First-principles data

Formula, Symmetry, Case, Method, Remark, Result
Li2W2O7, "P-1, triclinic", "Fe_Li, site 2i at 0.14 0.5 0.77, in the growth that favours it most", r2SCAN with HSE06 band edges, further charges may be stable, ΔHf (EF = E_VBM + Eg/2) -0.40 eV
TaRuAs, F-43m, "(110) surface, ending in TaRuAs over TaRuAs, from the bulk band edges", r2SCAN meta-GGA, -, electron affinity 3.39 eV
c-Si, -, Sn_Si-C_i, HSE06 hybrid DFT, shallow levels aren't counted, q_max (most positive stable charge) 1 e; q_min (most negative stable charge) -1 e
ordered Mg0.5Zn0.5SnAs2(001) surface, "I-4, tetragonal", "a half-occupied layer of As termination above ZnSn, from the bulk band edges", HSE06 hybrid DFT, -, electron affinity 4.42 eV
GeTa2O6, Cc, "F on O's site, site 4a at 0.42 0.42 0.08", r2SCAN with HSE06 band edges, further charges may be stable, no. of unpaired e⁻ (charge +1) 0.00; no. of unpaired e⁻ (charge 0) 1
Sr2V0.75Fe0.25O4, "I4/mmm, tetragonal", substitutionally disordered alloy, r2SCAN+U, "One of its two starts of the spins gave no result, and may have been far lower, so its energies are only upper limits", cell volume per atom 13.3 Å³ per atom
CaGa4O7(111) surface, "C2/c, monoclinic", "Ca termination above Ga, from the bulk band edges", r2SCAN meta-GGA, -, ionization potential (IP) 7.00 eV
β-CoB4O7(110) surface, -, "BO termination above 3 O, from the bulk band edges", r2SCAN+U, -, electron affinity 3.09 eV